Crystal	System	Method	Remark	Result
interstitial-type H defect near the boundary of non-crystalline Al2O3 on non-crystalline Si3N4	amorphous Si3N4 layer, 1.1 Å away from interface 2, bonded to 1 oxygen when the charge is +1, and to 1 aluminum and 1 silicon when it is -1	HISS	one site in one model; a metastable level in HSE06; its depth differs with its charge; the same calculation in HSE06 missed its lab check	+1/0 CTL referenced to the VBM of amorphous Si3N4 3.09 eV
near-interface V_N plus O for SiO2 on Si3N4	1.8 Å into the a-Si3N4 from interface 1	TASK	one site in one model; the same calculation in HSE06 missed its lab check	+1/-1 CTL referenced to the VBM of amorphous Si3N4 2.04 eV
near-interface N vacancy in Si3N4/GaN(1-100)	depth in GaN = 0.5 Å relative to interface 2, first-shell neighbours 3×Ga, 1×Si	HSE06 hybrid DFT	one site in one model; this method missed its lab check	0/-1 CTL referenced to the VBM of amorphous Si3N4 1.43 eV; (0/-1) charge transition level below the CBM of amorphous Si3N4 3.01 eV